Computed values

Crystal; Symmetry; Case; Functional; Remark; Electron effective mass [electron masses]
CB4Cl6O; R3m; at 1.5 GPa; rev-vdW-DF2; -; 2.82
Pb4SSe2Te; I-42m, #121; -; r2SCAN meta-GGA; -; 0.46
BaSrZr2O6; Amm2; +2% biaxial strain in the (100) plane; mBJ; doubtful: the result may have an error that comes from the set-up or the analysis; 0.67
α-AgGaO2; R-3m; -0.8% uniaxial strain along [0001]; TASK; -; 0.39